TiCrC2 (10-14) (R-3m) by DFT (r2SCAN) → work function 4.28 eV